Simulation summary

[r2SCAN + SOC] FeIr4Rh3 in C2/m, No. 12: magnetocrystalline anisotropy constant = 1.96 MJ/m³, anisotropy energy E_ani = 1.4 meV per magnetic atom
[r2SCAN + SOC] B7MnZr3 in Cmcm, No. 63: magnetocrystalline anisotropy constant = 0.27 MJ/m³, anisotropy energy E_ani = 0.19 meV per magnetic atom, magnetization due to electron spin = 0.18 T